Computed values

[r2SCAN+rVV10 with HSE06 band edges] Y4GeTe4 (space group C2/m, no. 12), hydrogen interstitial (H_i): ε(1+/0) − Ev = 0.17 eV, Ec − ε(1+/0) = 0.01 eV
[r2SCAN] alpha-GaN, defect pair of substitutional carbon on the nitrogen site and the gallium self-interstitial (C_N–Ga_i): ε(2+/0) − Ev = 1.88 eV